At the RPBE level, Ti migration by the vacancy mechanism in Cu [Fm-3m] (path: the lowest for long-range travel, on Cu's site, paired with a vacancy of Cu) (remark: a rival form or path lies close; the same calculation in PBEsol missed its lab check) shows a migration volume (positive if pressure raises the barrier) of 2.2 Å^3, a minimum ∂E_m/∂ε_biax over orientations, (111) plane, tensile strain positive of -28 meV/%, a biaxial strain sensitivity of the activation energy for migration, (111) plane, tension positive, signed maximum over orientations of -16 meV/%, a lowest (signed) strain coefficient of the migration energy among orientations, under uniaxial tension along [100] of -58 meV/% and an upper limit over orientations of the slope of hopping barrier versus tensile strain, uniaxial loading along [100] of 34 meV/%.
According to rev-vdW-DF2, the reaction CH3C(CH3)OH* → CH3C(CH3)O* + H* on Ni(111) has a TS O···H distance (bond cleavage) of 1.39 Å, a rigid-slab imaginary frequency at the first-order saddle point, given as a positive number of 1232 cm-1, a q_ads(TS), net Bader charge of -0.30 e and a ZPE correction to the forward barrier of -0.21 eV.
According to scalar-relativistic MP2, an isolated pair of neutral Be and K atoms (lowest electronic state found, head-on collision, by centre-of-mass energy) (remark: not checked against measurements) has a minimum internuclear distance at a collision energy of 1 eV of 2.387 Å, a minimum internuclear distance at a collision energy of 3 eV of 1.886 Å, a minimum internuclear distance at a collision energy of 10 eV of 1.335 Å, a minimum internuclear distance at a collision energy of 30 eV of 1.009 Å, a minimum internuclear distance at a collision energy of 100 eV of 0.708 Å and a minimum internuclear distance at a collision energy of 300 eV of 0.4576 Å.
According to optB88-vdW//rev-vdW-DF2, CH3N(a) → CH2N(a) + H(a) on the Si-terminated (111) face of TiSi2, Strukturbericht C54 (remark: not checked against measurements) has an energy change of the surface reaction, each species adsorbed on its own of 0.66 eV.
According to r2SCAN+rVV10//rev-vdW-DF2, the BBB ring adsorbed on Rh(211) (remark: the same calculation in rev-vdW-DF2 missed its lab check; the slab's lower magnetic state isn't used) has a formation energy referenced to gas-phase BH3 and H2 of -4.40 eV.
According to LAK, rhombohedral AgSbTe2 (r2SCAN-relaxed structure) (remark: without dispersion, so weakly bound layers or chains may lie too far apart; the lattice has imaginary phonons at 295 K in one or more functionals) has a ρλ along the a axis at constant λ of 45.5 ×10⁻¹⁶ Ω m², a ρ₀λ product along c (constant mean free path approximation) of 47.6 ×10⁻¹⁶ Ω m² and a constant-mean-free-path ρλ (harmonic mean over the three principal axes) of 46.2 ×10⁻¹⁶ Ω m².
At the hybrid DFT (HSE06) level, SrPdIn4 [Cmcm] (r2SCAN structure, axes a < c < b) shows a ballistic conductance per unit area across the (111) plane of 0.490 ×10¹⁵ S/m².
According to HSE06 ΔSCF on r2SCAN+rVV10 geometries, a Cl atom (in Cl5Si2; bonded to Si; one of 5 alike) of the adsorbed product of the step N-H* + Si2Cl6 → N-Si(SiCl3)Cl2* + HCl (SiCl3 = trichlorosilyl) on NH2/NH-terminated β-Si3N4(0001) with 6.0 NH2 nm⁻² and 6.0 NH nm⁻² (adsorbed at a surface density of 0.67 × 10¹⁴ per cm²) (remark: not checked against measurements; the product may have lower forms) has a Cl 2p3/2 XPS chemical shift referenced to the Cl atom bonded to Si in the free Si2Cl6 molecule of -1.73 eV.
At the transition-state theory on r2SCAN-D4//ωB97M-V level, the gas-phase reaction HfCl3(OiPr) → HfHCl3 + Me2CO (remark: not checked against measurements; the saddle lies below the separated products) shows a log10 of the first-order rate coefficient at the high-pressure limit, in s⁻¹, at 200 °C of -10.1, a log10 of the first-order rate coefficient at the high-pressure limit, in s⁻¹, at 300 °C of -5.1 and a log10 of the first-order rate coefficient at the high-pressure limit, in s⁻¹, at 400 °C of -2.0.
At the transition-state theory on HSE06-D3(BJ)//r2SCAN+rVV10 level, N,N-dimethylaniline adsorbed on methylated a-SiO2 (SiOCH model) with 2.8 Si-CH3 and 1.4 OH per nm² (1.45 nm² periodic slab, gas held at 10 Pa) (remark: not checked against measurements; one patch of a glass that a learned potential made; the slab may have a lower form) shows a log10(θ) at adsorption-desorption equilibrium for the intact molecule, 250 °C, reactions ignored of -5.5.
According to harmonic transition-state theory on rev-vdW-DF2, the elementary step cyclo[C(CHCH3)CHCHCHCHCH]* → cyclo[C(CHCH2)CHCHCHCHCH]* + H* on the Mo(110) surface (remark: this method missed its lab check on barriers) has a log10 of the forward rate coefficient in s⁻¹ at 200 °C of 10.6, a log10 of the forward rate coefficient in s⁻¹ at 300 °C of 11.0, a log10 of the forward rate coefficient in s⁻¹ at 400 °C of 11.3 and a lg(k_rev/s⁻¹) at 300 °C, site-normalised, unit coverages of 4.3.
At the ωB97M-V//r2SCAN+rVV10 level, the reaction Ga* + 3 F* + CH4(g) → Ga vacancy + GaF2(CH3)(g) + HF(g) at a top Ga atom (originally bonded to 3 F and 2 O) on fluorinated beta-Ga2O3(010), 11.6 F/nm² (1.37 nm² surface cell) (remark: r2SCAN+rVV10 missed its lab check on which materials etch; the surface is metastable, as it has a lower form) shows an overall reaction energy per removed atom of 5.39 eV.
According to ωB97M-V//ωB97X-D3(BJ), loss of Cl⁻ from gaseous MoCl(CO)⁻ to give Mo(CO) (remark: not checked against measurements) has an energy of dissociation at 0 K of 2.61 eV.
At the ωB97M-V/C-PCM//B3LYP-D4 level, the aqueous cleavage of the Si-O bond of Si(OH)2-O in the ring Si(OH)2O(Si(OH)2O)3 (a cluster model of SiO2) by HF2⁻ (3 further explicit waters, etchant at 1 mol/L, associative path) (remark: this method missed its lab check) shows a Δ‡G at 25 °C (greatest increase from the reactants or any preceding local minimum) of 47.0 kJ mol⁻¹ and a lg(k/s⁻¹) per bond from Eyring theory at 25 °C and c(etchant) = 1 mol/L of 4.6.
At the scalar-relativistic Hartree-Fock level, an isolated pair of neutral Se and Xe atoms (lowest electronic state found, relative to the separate atoms) (remark: not checked against measurements) shows an interatomic potential energy U(r) at r = 2.2 Å of 3.327 eV, an interatomic potential energy U(r) at r = 2.4 Å of 2.315 eV, an interatomic potential energy U(r) at r = 2.6 Å of 1.812 eV, an interatomic potential energy U(r) at r = 2.8 Å of 1.062 eV, an interatomic potential energy U(r) at r = 3 Å of 0.619 eV and an interatomic potential energy U(r) at r = 3.25 Å of 0.312 eV.
According to scalar-relativistic r2SCAN, an isolated pair of neutral Cu and Sb atoms (lowest electronic state found, positive if the Sb end is positive) has a μ at 0.3 Å separation of -1.98 D, a μ at 0.35 Å separation of 1.33 D, a μ at 0.4 Å separation of 0.48 D, a μ at 0.45 Å separation of -1.30 D, a μ at 0.5 Å separation of -0.98 D and a μ at 0.6 Å separation of -1.74 D.
According to PBEsol on r2SCAN+rVV10 geometries, a polar o-phase (Pca21) HfO2 (101) film with 8 layers of metal ions and vacuum on both sides (c as the polar axis, each termination takes up 3 HCl per cell of area 36 Å², terminations named for their as-cleaved polarity) (remark: not checked against measurements; the film left that phase as it relaxed, and what it became depends on the search) has a surface excess energy per unit area relative to the parent crystal and gaseous HCl at 0 K, averaged over both sides of -0.139 J/m², a total energy referenced to the bulk monoclinic (P21/c) crystal and isolated HCl molecules at T = 0 K of 20.6 meV per cation and a ΔE_ads per HCl vs. the bare slab (exothermic if negative) of -1.597 eV.
According to PBEsol + Landauer transport, Mn-decorated Σ11 (113)[1-10] STGB of FCC Ir (dopant on Ir site, 1.17 dopant atoms/nm²) (remark: the same calculation in r2SCAN missed its lab check on pure metals' clean boundaries; what a magnetic solute adds depends strongly on the functional; may not be converged) has a segregation-induced change in GB specific resistance of 0.038 fΩ m², a specific resistance of 0.317 fΩ m², a mean electron reflection probability of 39.4 % and a Landauer conductance per unit area of 1.244 ×10¹⁵ S/m².
According to hybrid DFT (HSE06), polar orthorhombic (Pca2_1) ZrO2, Al on 12.5% of cation sites, Ti on 6.25% of cation sites, compensating O vacancies on 3.12% of O sites (cell and ions relaxed to zero stress, single Zr26Al4Ti2O62 SQS cell, single-domain state, 1 along the long axis, 3 along P measured from the fluorite phase) (remark: not checked against measurements; the polar phase is strongly distorted; uncertain, as one strain is very soft) has a piezoelectric strain constant d33 of -21.4 pm/V, a piezoelectric strain constant d31 of -22.6 pm/V, a piezoelectric strain constant d32 of -1.7 pm/V, a piezoelectric strain constant d15 of -193.9 pm/V and a piezoelectric strain constant d24 of 104.4 pm/V.
At the r2SCAN+rVV10//rev-vdW-DF2 level, CHCCHC(C)CHC on Ru(10-11) (remark: the same calculation in rev-vdW-DF2 missed its lab check) shows a formation energy referenced to gas-phase CH4 and H2 of 6.88 eV.
At the CCSD(T)//ωB97X-D3(BJ) level, vapor-phase SiCl2 insertion into a bond of MoF6 producing Mo(SiCl2F)F5 (remark: the same calculation in ωB97M-V missed its lab check on transition metals' reaction enthalpies; a species has a lower, rearranged form) shows a H(products) − H(reactants) at 298 K of -197.1 kJ mol⁻¹.
At the transition-state theory on optB88-vdW//r2SCAN+rVV10 level, the reaction [C2H5O]* + MoCl5 → Cl* + [C2H5O]MoCl4 at a full inhibitor layer of ethanol (bound by EtOH → C2H5O* + ½ H2; 6.7 per nm²) on bare TiN(100) (1.78 nm² cell, gas at 10 Pa) (remark: not checked against measurements; each molecule is taken to wait as the bound ion; from a constrained structure, not a true saddle; the adsorbed precursor is ionized, so this holds only at about one per cell; with estimated vibrations) shows an Arrhenius activation energy E_a with the adsorbed state as initial state, T = 400 °C of 2.10 eV and a base-10 logarithm of the unimolecular rate constant from the adsorbed state in s⁻¹ at 400 °C of -4.9.
According to ωB97M-V//ωB97X-D3(BJ), gaseous Sn(SiMe3)Cl2 (name: dichloro(trimethylsilyl)tin) (remark: not checked against measurements) has an adiabatic electron affinity (AEA) of 2.80 eV.
At the DFT (PBEsol) level, half-Heusler NiZnSb (r2SCAN-relaxed structure) shows a ballistic conductance per unit area across the (001) plane of 0.754 ×10¹⁵ S/m², a ballistic conductance per unit area across the (110) plane of 0.742 ×10¹⁵ S/m² and a ballistic conductance per unit area across the (111) plane of 0.779 ×10¹⁵ S/m².